Computed values

crystal & symmetry & system & method & remark & result & experiment \\
\hline
Pb$_2$ScNbO$_6$ (lead scandium niobium oxide) & Amm2 & - & PBE & - & hole mass (harmonic mean over directions) 0.551 m_e & - \\
ZrN (zirconium nitride) & P6$_3$/mmc & - & r2SCAN & - & density of states within about 0.2 eV of the Fermi level 0.305 states/eV per atom; mean Fermi velocity 6.288 10⁵ m/s & - \\
PdCo2NiO4 & P2/m & -2.25% biaxial strain in the (100) plane, other dimensions held & PBE & doubtful & density of states within about 0.2 eV of the Fermi level 0.235 states/eV per atom & - \\
Mg2Cd2CaZnS6 & Cm & - & r2SCAN & without LO-TO splitting & top optical phonon 368 cm-1 & - \\
Cs2NiAs2 & Cmcm & - & PBE & - & net moment 0.0 μB/atom & - \\
Sb3As & R-3m & -1.5% biaxial strain in the (0001) plane & HSE06 & - & calculated band gap 0.0 eV & - \\
Sn$_3$SiGe$_5$C$_9$ & P31m & +2% biaxial strain in the (0001) plane & PBEsol & - & hole mass (harmonic mean over directions) 0.341 m_e; energy relative to the unstrained cell 12.33 meV/atom; mean in-plane stress, positive in tension 7.442 GPa & - \\
ScBiSb$_2$Te$_6$ & - & two-dimensional (2D) nanosheet, +1.5% biaxial strain in its plane & HSE06 & doubtful & electron affinity 4.0 eV & - \\
Nb4CrN5 & C2/m & - & PBE & - & mean distance from the Cr site to its 6 nearest neighbours 2.112 Å & - \\
ZrTaSi$_2$ (zirconium tantalum silicide) & Pmmm & - & PET-OMAD-S (machine-learned potential) & - & volume 16 Å³/atom & - \\
Ba3SnTi2O9 & P4/mmm & -0.8% uniaxial strain along [001] & PBE & - & energy relative to the unstrained cell 0.664 meV/atom; uniaxial stress, positive in tension -1.829 GPa & - \\
TaMoGeSi$_3$ & Amm2 & -0.75% biaxial strain in the (001) plane & PET-OMAD-S (machine-learned potential) & - & volume 14 Å³/atom & - \\
TiSi$_2$O$_6$ & C222 & - & r2SCAN & - & calculated smallest direct gap 4.626 eV & - \\
half-Heusler LiMgP & F-43m & -0.5% uniaxial strain along [110] & GW (G0W0@PBE) & - & calculated smallest direct gap 3.469 eV & - \\
HfZr4TiN6 & Pm & - & PBE & - & calculated band gap 0.0 eV & - \\
fluorite TiO$_2$ & - & - & PBE & - & mean electron mass 0.74 m_e & TiO2 (anatase, I41/amd): electron mass = 1 m_e (smallest effective mass, slightly oxygen-deficient) \\
ZrWSi$_2$ (zirconium tungsten silicide) & Pmmm & at 6 GPa & LDA & - & density of states within about 0.2 eV of the Fermi level 0.546 states/eV per atom; mean Fermi velocity 5.532 10⁵ m/s & - \\
ordered HgCl$_{0.5}$I$_{0.5}$ & I4mm & +1% uniaxial strain along [110] & rev-vdW-DF2 & - & volume 32 Å³/atom & - \\
antifluorite Mg$_2$Pb & - & - & r2SCAN & - & lattice constant a 6.823 Å; density 5.350 g/cm³; mean distance to the nearest neighbour 2.954 Å; shortest distance from Mg to its first shell of neighbours 2.954 Å; longest distance from Mg to its first shell of neighbours 2.954 Å & a = 6.836 Å (300 K), density = 5.1 g/cm³ (antifluorite) \\
NbMnSi (niobium manganese silicide) & P-62m & - & PBEsol & - & net moment 0.2 μB/atom & - \\
ScSbSeTe$_2$ & - & two-dimensional (2D) nanosheet & HSEsol & doubtful & ionization energy 6.1 eV & - \\
Nb$_8$CN$_7$ & C2/m & +1% uniaxial strain along [100] & PET-OMAD-S (machine-learned potential) & - & volume 11 Å³/atom & - \\
PbAl$_2$HfO$_6$ (lead aluminum hafnium oxide) & I-42m & - & PBEsol & - & hole mass (harmonic mean over directions) 0.740 m_e & - \\
TiSnSe$_4$ (titanium tin selenide) & Imma & - & PBEsol & - & density of states within about 0.4 eV of the Fermi level 0.393 states/eV per atom & - \\